Simulation summary

Calculations on an O atom (bonded to 2 Ga and 1 Zn; 2.90 Å from the defect) at an O vacancy holding one H (charge -1; as H on metal; the missing O was bonded to 1 In, 1 Ga and 1 Zn; nearest metals Zn at 1.7 Å, Ga at 1.9 Å, In at 2.6 Å, Ga at 3.0 Å and Ga at 3.4 Å) in non-crystalline In–Ga–Zn oxide with [In]:[Ga]:[Zn] = 1:2:1 with HSE06 on r2SCAN geometries (remark: such values missed their lab check; a learned potential made the glass; it may ionize in a larger cell; metals trap two of the electrons, and in HSE06 such forms are almost never as stable as charge +1) yield a ¹⁷O QCC (C_Q) of 5.60 MHz.
Calculations on the N–Sc complex (Nᵢ–Sc_Al) in w-aluminium nitride (ground-state configuration in each charge state) with DFT-HSE06 (remark: not checked against measurements) yield a lowest eigenvalue of the elastic dipole tensor in charge state -1, with the Fermi level at the VBM (positive for lattice expansion) of 7.4 eV, a middle of the three eigenvalues of the elastic dipole P, charge state q = -1, Fermi level pinned at the VBM, P > 0 for expansion of 30.6 eV and a largest principal value of the elastic dipole tensor in charge state -1 with the Fermi level at the VBM (positive for lattice expansion) of 31.3 eV.
With PBEsol on HSE06 geometries, we obtain for Ag in an interstitial position (Agᵢ) in 4H-carborundum in P6₃mc, no. 186 (4H polytype, charge 0, spin 1/2, about Cs symmetry, nucleus: Si with 4 C at 1.85 to 1.91 Å and 1 Si at 2.44 Å, 2.44 Å from the atom with the most spin) (remark: this charge is never the stable one) a Voronoi spin population of the atom of 0.043 electrons.
Calculations on a Ga atom (bonded to 4 O and 1 H; to 4 O without the defect; 2.14 Å from the defect) at interstitial H (charge -1; as H on metal; nearest metals Zn at 1.6 Å, Ga at 2.1 Å, Ga at 2.4 Å, Zn at 3.0 Å and Zn at 3.1 Å) in gallium zinc oxide (amorphous, 1 Ga per 1 Zn) with HSE06 on r2SCAN geometries (remark: such values missed their lab check; a learned potential made the glass; usually not the lowest form at this charge) yield a ⁷¹Ga NMR quadrupolar coupling parameter C_Q of -21.2 MHz.
With r2SCAN+rVV10, we obtain for a shorted capacitor of polar (Pca21) Hf0.5Zr0.5O2 (111) between Ru(0001) electrodes (6 cation planes thick, ordered alloy, hcp Ru strained to fit the film, abrupt single-domain model, polarization counted from cubic fluorite, with V in place of all the outermost cations and 1/2 O added for each outermost cation at its top interface, polarized toward the top interface) (remark: not checked against measurements; sensitive to spin; the film became distorted at an interface) a D at the film center of 43.9 μC/cm2.
With rev-vdW-DF2, we obtain for N absorbed interstitially below the stepped Mo(321) surface (10.8 N/nm² adlayer (6 per cell), weakest-bound atom placed in its most stable position 2.15 to 4.3 Å beneath the surface, all others adsorbed) (remark: a whole plane shifted sideways, so it may depend on the slab's size) a frozen-host frequency of the lowest-lying of the three vibrational modes of the nitrogen atom of 425 cm⁻¹, a middle of three vibrational eigenfrequencies with only the N atom free to move of 458 cm⁻¹ and a ν_max(N) (highest of 3 modes, fixed host) of 748 cm⁻¹.
Calculations on anatase TiO₂ (101) (bulk I41/amd, free-standing slab, 6 cation layers) (2×1, no adsorbates, 2 Nd_Ti + 1 V_O / 39 Å², dopants mid-film) with r2SCAN+rVV10 (remark: not checked against measurements) yield an average change in bond vectors upon doping, cation layer 1 counted inward from the surface, mean over both sides of 0.05 Å, an average change in bond vectors upon doping, cation layer 2 counted inward from the surface, mean over both sides of 0.21 Å and an average change in bond vectors upon doping, cation layer 3 counted inward from the surface, mean over both sides of 0.70 Å.
With r2SCAN+rVV10, we obtain for HCOOH adsorbed at the bare (110) facet of In₀.₅Ga₀.₅As (molecularly adsorbed at 0.69 per nm²) (remark: the alloy is an ordered stand-in) a surface preparation energy (distortion to the adsorption geometry) of 0.12 eV, a molecular deformation energy on adsorption of 0.12 eV, an interaction energy of the strained adsorbate and surface in the distortion/interaction analysis of -1.15 eV, a nonlocal dispersion component of E_ads of -0.18 eV, a ΔE_ZPE on adsorption of 0.03 eV and a highest harmonic vibrational frequency of the adsorbate of 3095 cm⁻¹.
With PBEsol on rescaled r2SCAN geometries, we obtain for the bound Ar–vacancy pair, with the vacancy on the Co site, in cobalt disilicide in Fm3̄m, no. 225 (Ar adjacent to 8 Si) (remark: not checked against measurements) a binding energy of interstitial argon to the vacancy excluding ZPE (positive for attraction) of 1.43 eV and an Ar–vacancy binding energy (relative to interstitial Ar, positive for attraction, with r2SCAN ZPE correction) of 1.43 eV.
With DD-r2SCAN, we obtain for Al on Hf's site next to a vacancy of O in monoclinic HfO2 in P21/c (on the O site with 4 Hf neighbours at a mean 2.20 Å, net spin 1 μB at charge 0 and 0 μB at charge -1, in a metastable form at charge 0) (remark: such values missed their lab check) a vertical PL energy, conduction band electron captured by the defect at q = 0 of 0.90 eV and a vertical defect-to-conduction-band transition energy, initial charge -1 of 2.94 eV.
Calculations on La on Al's site next to Y on Al's site in α-Al2O3 in R-3c (charge 0, atom: O with 4 Al at 1.89 to 2.14 Å and 1 La at 2.84 Å, 2.8 Å from the defect) with PBEsol ΔSCF on r2SCAN geometries (remark: such values missed their lab check) yield an O 1s XPS chemical shift relative to the defect-free host of 0.06 eV.
With DFT-HSE06, we obtain for a near-interface O vacancy in polar-face SiO₂/4H-SiC interface model 3 (0.6 Å into the amorphous SiO2 from interface 2, the C face, (000-1), of 4H-SiC against SiO2, at a site bonded to 1 C + 1 Si) (remark: one site in one model; one charge is only metastable; not converged with the cell's size; this method missed its lab check) a +2/0 CTL referenced to the VBM of amorphous SiO₂ of 1.63 eV, a (+2/0) charge transition level below the CBM of amorphous SiO₂ of 5.84 eV, a (+1/0) charge transition level above the VBM of 4H-SiC of -1.67 eV, an energy of the 4H-SiC CBM above the +1/0 transition level of 4.80 eV, a +1/0 CTL referenced to the VBM of amorphous SiO₂ of 0.95 eV and a (+1/0) charge transition level below the CBM of amorphous SiO₂ of 6.52 eV.
Calculations on the reaction Hf* + 4 F* + Sn(acac)2(g) → Hf vacancy + HfF3(acac)(g) + SnF(acac)(g) at a top Hf atom (originally bonded to 6 F; already out on the surface, 6.3 Å from its lattice site) on F-covered monoclinic HfO₂(1̄11), 18.3 F atoms/nm² (surface: rebuilt, cell area: 1.31 nm²) with rev-vdW-DF2//r2SCAN+rVV10 (remark: r2SCAN+rVV10 missed its lab check on which materials etch; the surface has many rebuilt forms, and lower ones may exist; the surface is metastable, as it has a lower form) yield an overall reaction energy per removed atom of 1.58 eV.
With DFT-HSE06, we obtain for a substitutional Hg impurity at the Ti site (HgTi) in rutile titanium(IV) oxide in P4₂/mnm, no. 136 (net magnetization 0 μB (q = 0), 1 μB (q = -1), metastable geometry for q = -1) (remark: one charge is never the lowest (negative U); depends on the cell's size) a ΔQ (0/-1) of 1.77 amu^½ Å and a ΔR_max between charge states 0 and -1 of 0.10 Å.
Calculations on an N atom (bonded to 6 Ta at 2.19 to 2.32 Å; 3.2 Å from the defect's centre; 2.2 Å into the electrode from the electrode's outer plane) at an N vacancy (4.4 Å into the electrode from the electrode's outer plane) in a stack of amorphous SiO2 between TaN(001) electrodes with 4.0 more O per nm² with r2SCAN ΔSCF (remark: atoms' shifts narrowly missed their lab check; one small model of the interface) yield a defect-induced shift in the N 1s binding energy of the same atom of -0.58 eV.
With optB88-vdW on rev-vdW-DF2 geometries, we obtain for an ordered monolayer of the alkyne C6H10 (R-C≡CH → RCC* + ½ H2, R = butyl) on pristine NiAl(110) (molecular coverage 3.46 nm⁻², 2 per periodic cell) (remark: this kind of calculation missed its lab check; such changes were mostly too negative; noisy by about 0.05 eV) a change in work function after coating (Δφ) of -1.38 eV.
With RPBE on r2SCAN geometries, we obtain for Sc migration by the vacancy mechanism in Mo2C in Pbcn (on Mo's site, paired with a vacancy of Mo, axes a < c < b, rich limits set by the pure elements or spontaneous vacancies, ignoring other compounds) (remark: the same calculation in r2SCAN missed its lab check; diffusion in real samples may be far faster) a Mo-rich activation energy for diffusion via equilibrium vacancies of 5.01 eV and a C-rich activation energy for diffusion via equilibrium vacancies of 4.73 eV.
With DFT-r2SCAN, we obtain for the S_Ir substitutional defect at the coincidence interface between IrAl(110) and O-terminated SiO₂(0001) (α-quartz) (1.27 nm² of interface per solute atom, surface cell ratio 10:6, relative rotation 0°, residual SiO₂ strain 1.4% / -0.6%) (remark: not checked against measurements; an idealized interface, with no sites tried inside the SiO2; the partner has distorted; the host has moments that may be an artifact; the solute relaxes over 1 Å off that site) a min E_seg vs. substitutional solute in bulk IrAl (E_seg < 0: segregation favored) of -4.76 eV.
Calculations on the adsorbed product of the step O-H* + O-Hf(NEtMe)3* → (O)2Hf(NEtMe)2* + HNEtMe (earlier: Hf(NEtMe)4 binds at O-H and loses NEtMe as HNEtMe) on amorphous Ta2O5 with 4.7 OH per nm² (coverage 0.79 per nm²) with r2SCAN on r2SCAN+rVV10 geometries (remark: one small patch, and a learned potential made the glass; the surface is metastable, as it has a lower form; the product may have lower forms) yield an adsorbate-induced vacuum level shift relative to the adsorbate-free surface of -0.24 eV.
Calculations on Si₂H₆ adsorbed on Si-terminated IrSi(011) (b < a < c) precovered with 8.9 Cl nm⁻² (cell cross-section 1.57 nm^2) with RPBE//rev-vdW-DF2 (remark: the same calculation in rev-vdW-DF2 missed its lab check on clean surfaces) yield an adsorption energy ΔE_ads (exothermic negative) of 0.17 eV.
With TASK, we obtain for C on O's site with added H near the interface of amorphous SiO2 on amorphous InGaZnO4 (2.2 Å into the amorphous InGaZnO4 from interface 2) (remark: one site in one model; shallow levels aren't counted; the passivant doesn't stay bonded at the defect; includes a wider rearrangement of the stack) a lowest-formation-energy charge state with the Fermi level at the valence band edge of amorphous InGaZnO₄ of 7 e and an equilibrium defect charge in the n-type limit, EF = EC of amorphous InGaZnO₄ of -1 e.
With PBEsol on HSE06 geometries, we obtain for F on N's site next to Mg on Ga's site in wurtzite GaN in P63mc (charge 0, spin 1/2, about C1 symmetry, nucleus: Ga with 3 N at 1.95 to 1.96 Å, with the most spin) (remark: this charge is never the stable one; the isotropic part lacks core polarization) an isotropic hyperfine parameter a(⁶⁹Ga) of 1761 MHz and a ⁶⁹Ga anisotropic hyperfine parameter b (A∥ = a + 2b) of 77.6 MHz.
With DD-r2SCAN, we obtain for the C–Bi complex (CGe–BiGe) in diamond-cubic germanium (ground-state configuration in each charge state) a trap level Et − Ev (0/-1) of 0.55 eV, a pressure coefficient of the (0/-1) charge transition level with respect to the valence band edge of 17 meV/GPa and a d(EC − ET)/dp, 0/-1 level of 32 meV/GPa.
With PBE0-D3(BJ)//ωB97X-D3(BJ), we obtain for the Mn(SiH₃)(CO)₄⁺ (isomerized) + CO + 2e⁻ channel in electron-impact ionization of gas-phase Mn(SiH₃)(CO)₅ (remark: not checked against measurements) a thermochemical threshold Eth(0 K) of 9.68 eV.